First-principles data

reaction Ru(EtCp)(dmpd)* → Ru(EtCp)* + dmpd* on Ru(0001) precovered with 7.5 CO per nm², 1.59 nm² cell, dmpd: 2,4-dimethylpentadienyl
functional: r2SCAN+rVV10//rev-vdW-DF2
remark: the same calculation in rev-vdW-DF2 missed its lab check on clean surfaces' barriers; the barrier may be too high, as the path starts above the reactants' lowest state; DFT didn't follow the whole path; the clean surface's value is doubtful
change in apparent activation energy relative to the clean surface, both measured from the gas phase: 0.48 eV

reaction Ir(MeCp)(cod)* + O* → Ir(MeCp)* + cyclo[CH(O)CH2CH2CHCHCH2CH2CH]* on Ir(111) precovered with 5.0 O per nm², 1.61 nm² cell, cod: 1,5-cyclooctadiene
functional: r2SCAN+rVV10//rev-vdW-DF2
remark: the same calculation in rev-vdW-DF2 missed its lab check on clean surfaces' barriers; the clean surface's value is doubtful; DFT didn't follow the whole path; the clean surface's cell may differ in width
change in apparent activation energy relative to the clean surface, both measured from the gas phase: 0.62 eV

cleavage of SiH₄* into SiH₃* + H* on a tetragonal MoSi₂(112) slab terminated by Si and pre-covered by 1.8 C₆H₆ per nm², periodic surface cell of 1.65 square nanometres
functional: optB88-vdW//rev-vdW-DF2
remark: the same calculation in rev-vdW-DF2 missed its lab check on clean surfaces' barriers; the clean surface's cell may differ in width; it binds differently on the clean surface
change in apparent activation energy relative to the clean surface, both measured from the gas phase: -0.11 eV

elementary step SiH₃N(CH₃)₂* → N(CH₃)₂* + SiH₃* on CoSi(100) (Co/Si termination) precovered with 2.6 acetylacetonate per nm², 1.56 nm² cell, acac: acetylacetonate
functional: RPBE//rev-vdW-DF2
remark: only an estimate, as no saddle converged; it binds differently on the clean surface; the clean surface's cell may differ in width
change in apparent activation energy relative to the clean surface, both measured from the gas phase: 1.61 eV

the reaction SiHCl3* → SiCl3* + H* on Si-terminated C54-TiSi2(111) precovered with 3.9 (Cp) per nm², 1.82 nm² cell
functional: RPBE//rev-vdW-DF2
remark: the layer has a lower arrangement that the search missed; DFT didn't follow the whole path; the saddle is mainly another motion than the bond's breaking; the clean surface's cell may differ in width; the clean surface's value is doubtful; it binds differently on the clean surface
change in apparent activation energy relative to the clean surface, both measured from the gas phase: 2.06 eV

reaction CH₃CH₂OH* + F* → CH₃CH₂O* + HF* on Rh(111) precovered with 9.9 F per nm², periodic surface cell of 1.01 square nanometres
functional: RPBE//rev-vdW-DF2
remark: it binds differently on the clean surface
change in apparent activation energy relative to the clean surface, both measured from the gas phase: 0.74 eV

reaction ScCp2Cl* → ScCp2* + Cl* on Al/Sc-terminated Al3Sc(111) precovered with 3.4 CH3CH(CH2)CH3 per nm², periodic surface cell of 2.03 square nanometres
functional: RPBE//rev-vdW-DF2
remark: the barrier may be too high, as the path starts above the reactants' lowest state; it binds differently on the clean surface
change in apparent activation energy relative to the clean surface, both measured from the gas phase: 3.10 eV

dissociation of adsorbed CH₃CH₂I into adsorbed CH₃CHI and H on I-precovered Mo(110) (5.3 I atoms per nm²), periodic surface cell of 1.12 square nanometres
functional: r2SCAN+rVV10//rev-vdW-DF2
remark: the same calculation in rev-vdW-DF2 missed its lab check on clean surfaces' barriers; the barrier may be too high, as the path starts above the reactants' lowest state; the layer rearranges into a higher form than its reference, and a lower one may exist; the clean surface's value is doubtful
change in apparent activation energy relative to the clean surface, both measured from the gas phase: 1.60 eV

reaction SiH3N(CH3)2* → N(CH3)2* + SiH3* on Si-terminated MnP-type RhSi(011) (axes b < a < c) precovered with 7.6 Cl per nm², periodic surface cell of 1.58 square nanometres
functional: rev-vdW-DF2
remark: this method missed its lab check on clean surfaces' barriers
change in apparent activation energy relative to the clean surface, both measured from the gas phase: 0.56 eV

the reaction SiH3Cl* → SiH2Cl* + H* on Si-terminated CoSi2(111) precovered with 0.7 iPr-dad per nm², 1.49 nm² cell, iPr-dad: 1,4-diisopropyl-1,4-diazabutadiene
functional: rev-vdW-DF2
remark: this method missed its lab check on clean surfaces' barriers; the saddle is mainly another motion than the bond's breaking; the clean surface's cell may differ in width; DFT didn't follow the whole path; the clean surface's value is doubtful
change in apparent activation energy relative to the clean surface, both measured from the gas phase: -0.09 eV

the reaction Ni(CH2CHCH2)(Cp)* → Ni(CH2CHCH2)* + (Cp)* on Al/Ni-terminated NiAl(110) precovered with 3.0 (Cp) per nm², 1.64 nm² cell
functional: rev-vdW-DF2
remark: this method missed its lab check on clean surfaces' barriers; the barrier may be too high, as the path starts above the reactants' lowest state; DFT didn't follow the whole path; the clean surface's cell may differ in width; the clean surface's value is doubtful
change in apparent activation energy relative to the clean surface, both measured from the gas phase: 0.94 eV

Si₂Cl₆* → SiCl₂SiCl₃* + Cl*, Ni/Si-terminated NiSi(111), 0.6 iPr-dad nm⁻² precoverage, 1.54 nm² cell, iPr-dad: 1,4-diisopropyl-1,4-diazabutadiene
functional: r2SCAN+rVV10//rev-vdW-DF2
remark: the same calculation in rev-vdW-DF2 missed its lab check on clean surfaces' barriers; the clean surface's cell may differ in width
change in apparent activation energy relative to the clean surface, both measured from the gas phase: -0.01 eV

decomposition of SiH₃Cl* to SiH₃* + Cl* on Ru/Si-terminated RuSi(110) in the CsCl structure type, preloaded with 12.3 F/nm², periodic surface cell of 0.97 square nanometres
functional: rev-vdW-DF2
remark: this method missed its lab check on clean surfaces' barriers; the layer has a lower arrangement that the search missed; the barrier may be far too high, as the path may not begin at the reactant's lowest pose; the surface itself rearranges; counts from the reactant's rearranged layer; the top may be too high, as its layer is in a higher form than the reactant's; may include a further rebuilding of the surface; only an estimate, as no saddle converged; it binds differently on the clean surface
change in apparent activation energy relative to the clean surface, both measured from the gas phase: 1.76 eV

reaction AlCl3* → AlCl2* + Cl* on Al-terminated RuAl(100) precovered with 2.5 Me-amd per nm², 1.61 nm² cell, Me-amd: N,N'-dimethylacetamidinate
functional: rev-vdW-DF2
remark: this method missed its lab check on clean surfaces' barriers; the barrier may be too high, as the path starts above the reactants' lowest state; the saddle has no imaginary mode on a rigid slab; the clean surface's cell may differ in width; the clean surface's value is doubtful
change in apparent activation energy relative to the clean surface, both measured from the gas phase: 0.08 eV

reaction SiCl4* → SiCl3* + Cl* on Ni-terminated δ-Ni2Si(100) (axes b < a < c) precovered with 5.7 Cl per nm², periodic surface cell of 1.05 square nanometres
functional: rev-vdW-DF2
remark: this method missed its lab check on clean surfaces' barriers; DFT didn't follow the whole path; the clean surface's value is doubtful
change in apparent activation energy relative to the clean surface, both measured from the gas phase: 0.58 eV

the reaction SiH2Cl2* → SiH2Cl* + Cl* on Si-terminated Mo3Si(110) precovered with 8.9 Cl per nm², 1.35 nm² cell
functional: RPBE//rev-vdW-DF2
remark: the layer rearranges into a higher form than its reference, and a lower one may exist; DFT didn't follow the whole path; it binds differently on the clean surface
change in apparent activation energy relative to the clean surface, both measured from the gas phase: 4.84 eV

SiH₃CH₃* dissociation to CH₃* and SiH₃* on Si-precovered, Si-terminated TaSi₂(101̄2) (11.8 added atoms/nm²), periodic surface cell of 1.53 square nanometres
functional: r2SCAN+rVV10//rev-vdW-DF2
remark: the same calculation in rev-vdW-DF2 missed its lab check on clean surfaces' barriers; the clean surface's value is doubtful
change in apparent activation energy relative to the clean surface, both measured from the gas phase: 0.86 eV